* monoclinic BST 50/50 (BaSrTi2O6) in Cm, #8, +1.6% biaxial strain in the (010) plane: PBEsol electron effective mass 0.91 m_e